Calculated properties

At the r²SCAN level, the (010) surface of Cu2GeSeS2 (space group Cmc21) shows a specific surface energy of 0.3 J m⁻².